shorted FeCAP made of (001)-oriented Pca21 ZrO2 and (111)-oriented, zirconium-terminated ZrN electrodes, 8 cation layers, rock-salt ZrN strained to match the film, abrupt interfaces, single domain, polarization referenced to cubic fluorite / r²SCAN+rVV10 (remark: this method missed its lab check; the electrode is strained by up to 6.2%; a band edge is near the Fermi level in r2SCAN+rVV10, so carriers may spill into the film; electrons in the film probably pin an interface's barrier; includes any change in the interface's bonding) / Δφ_Bn on switching P from pointing toward the electrode to pointing away from it 0.62 eV
MFM capacitor at V = 0 (film: Pca21 ZrO2 (111), both electrodes: Ru (0001)), 6 cation planes thick, hcp Ru strained to fit the film, abrupt single-domain model, polarization counted from cubic fluorite, with 1/2 O removed and 1/2 N added for each outermost cation at its top interface, at the top electrode / LDA on r²SCAN+rVV10 geometries (remark: the same calculation in r2SCAN+rVV10 missed its lab check; includes any change in the interface's bonding) / Δφ_Bn on switching P from pointing toward the electrode to pointing away from it 0.08 eV
a shorted capacitor of wurtzite AlN (0001) between Ti-ended TiN(111) electrodes, 8 cation planes thick, rock-salt TiN strained to fit the film, abrupt single-domain model, with 1/3 N added for each outermost cation at its top interface, at the bottom electrode / PBEsol with a finer k-mesh on r²SCAN+rVV10 geometries (remark: the same calculation in r2SCAN+rVV10 missed its lab check; includes any change in the interface's bonding) / Δφ_Bn on switching P from pointing toward the electrode to pointing away from it -0.28 eV
wurtzite Al0.67Sc0.33N(0001) thin-film capacitor with its top and bottom W(110) electrodes shorted together, 8 cation planes thick, ordered alloy with zigzag chains of the rarer cation, bcc W strained to fit the film, abrupt single-domain model, with 2/3 N added for each outermost cation at its top interface, at the bottom electrode / r²SCAN+rVV10 (remark: this method missed its lab check; an electrode reconstructed; includes any change in the interface's bonding) / Δφ_Bn on switching P from pointing toward the electrode to pointing away from it -0.51 eV / effective electrode screening length (λ_eff) -0.021 Å
MFM capacitor at V = 0 (film: Pca21 ZrO2 (001), both electrodes: Mo (110)), 8 cation planes thick, bcc Mo strained to fit the film, abrupt single-domain model, polarization counted from cubic fluorite, with 1/2 O removed and 1/2 F added for each outermost cation at its top interface, at the bottom electrode / LDA on r²SCAN+rVV10 geometries (remark: the same calculation in r2SCAN+rVV10 missed its lab check; includes any change in the interface's bonding) / Δφ_Bn on switching P from pointing toward the electrode to pointing away from it 0.02 eV
metal-ferroelectric-metal stack of (111)-oriented Pca2_1 Hf0.5Zr0.5O2 and Rh(111) electrodes at zero bias, 6 cation planes thick, ordered alloy, fcc Rh strained to fit the film, abrupt single-domain model, polarization counted from cubic fluorite, with 1 O removed for each outermost cation at its top interface, at the top electrode / PBEsol with a finer k-mesh on r²SCAN+rVV10 geometries (remark: the same calculation in r2SCAN+rVV10 missed its lab check; includes any change in the interface's bonding) / Δφ_Bn on switching P from pointing toward the electrode to pointing away from it 0.26 eV
MFM capacitor at V = 0 (film: Pca21 HfO2 (001), both electrodes: Nb (110)), 8-cation-layer film, bcc-Nb strained to the film lattice, abrupt monodomain model, polarization referenced to the cubic fluorite phase / TASK on r²SCAN+rVV10 geometries (remark: the same calculation in r2SCAN+rVV10 missed its lab check; includes any change in the interface's bonding) / Δφ_Bn on switching P from pointing toward the electrode to pointing away from it -0.49 eV
(0001)-oriented wurtzite Al0.67Sc0.33N between short-circuited titanium-terminated TiN(111) electrodes, 8 cation planes thick, ordered alloy with zigzag chains of the rarer cation, rock-salt TiN strained to fit the film, single domain, with Mg in place of all the outermost cations at its top interface, at the top electrode / LDA on r²SCAN+rVV10 geometries (remark: the same calculation in r2SCAN+rVV10 missed its lab check; the electrode is strained by up to 5.6%; an interface reacted; includes any change in the interface's bonding) / Δφ_Bn on switching P from pointing toward the electrode to pointing away from it 0.47 eV